Calculated properties

Calculations on Re3Se4Te2 in P3m1, No. 156 (pressure: 3 GPa) with r²SCAN+D3(BJ) yield a density of electronic states g(E) within roughly 0.2 eV on either side of the Fermi level of 0.844 states/eV per atom.
Calculations on PtSSe in I212121, No. 24 (in the SnSSe lattice) with optB88-vdW (remark: doubtful: it relaxed to a cell whose proportions differ from the given one's by over 8%) yield a density of electronic states g(E) within roughly 0.2 eV on either side of the Fermi level of 0.986 states/eV per atom.
Calculations on AlIr6Zr in P4/mmm, No. 123 (+2% strain along [001], no Poisson relaxation) with r2SCAN meta-GGA yield a density of electronic states g(E) within roughly 0.2 eV on either side of the Fermi level of 0.846 states/eV per atom, an elastic strain energy of 7.238 meV atom⁻¹ and a stress along the uniaxial loading direction (positive for tension) of 7.496 GPa.
Calculations on Ni4CoPd2 in Imm2, No. 44 with GAM yield a density of electronic states g(E) within roughly 0.2 eV on either side of the Fermi level of 1.429 states/eV per atom, a spin polarization near EF of -82.46 % and a largest single-site spin moment (m_max) of 2.012 μB.
Calculations on MnCoPd2Ni2 in P2/m with BLYP yield a density of electronic states g(E) within roughly 0.2 eV on either side of the Fermi level of 1.065 states/eV per atom, a spin polarization near EF of -24.97 % and a largest single-site spin moment (m_max) of 3.229 μB.
Calculations on C15 Al2Sc in Fd-3m, No. 227 with r2SCAN meta-GGA yield a density of electronic states g(E) within roughly 0.2 eV on either side of the Fermi level of 0.578 states/eV per atom.
Calculations on Zr3S3Se2Te in P3m1, No. 156 ((0001)-plane biaxial strain: +0.8%) with rev-vdW-DF2 yield a density of electronic states g(E) within roughly 0.2 eV on either side of the Fermi level of 0.212 states/eV per atom, an elastic strain energy of 1.251 meV atom⁻¹ and an avg. in-plane stress (+ = tension) of 1.016 GPa.
Calculations on NiPt2Ta in Pmmn, No. 59 with r²SCAN-L yield a density of electronic states g(E) within roughly 0.2 eV on either side of the Fermi level of 0.532 states/eV per atom.